Compound	Symmetry	Method	Formation energy per atom [eV/atom]
HfTiLi	No. 129	HSE06	0.19